DFT results

Calculations on C12H6O2Br4 (space group C2, monoclinic) with r2SCAN+rVV10 yield an elastic constant (C11) of 59.3 GPa, an elastic constant (C12) of 9.2 GPa, an elastic constant (C13) of 6.9 GPa, an elastic constant (C22) of 18.3 GPa, an elastic constant (C23) of 8.0 GPa and an elastic constant (C33) of 24.6 GPa.
Calculations on Mg2Ag intermetallic (space group I4/mmm, tetragonal) with r2SCAN yield an elastic constant (C11) of 80.3 GPa, an elastic constant (C12) of 50.6 GPa, an elastic constant (C13) of 47.5 GPa, an elastic constant (C33) of 57.6 GPa, an elastic constant (C44) of 57.5 GPa and an elastic constant (C66) of 55.6 GPa.
Calculations on Y2Ba3H2O5 (space group Imm2, orthorhombic) with r2SCAN yield an elastic constant (C11) of 138 GPa, an elastic constant (C12) of 35.7 GPa, an elastic constant (C13) of 55.1 GPa, an elastic constant (C22) of 92.3 GPa, an elastic constant (C23) of 38.0 GPa and an elastic constant (C33) of 131 GPa.
With r2SCAN, we obtain for the copper magnesium rhodium fluoride CuMgRhF6 (space group P42nm, tetragonal) an elastic constant (C11) of 118 GPa, an elastic constant (C12) of 95.1 GPa, an elastic constant (C13) of 92.2 GPa, an elastic constant (C33) of 166 GPa, an elastic constant (C44) of 25.7 GPa and an elastic constant (C66) of 69.6 GPa.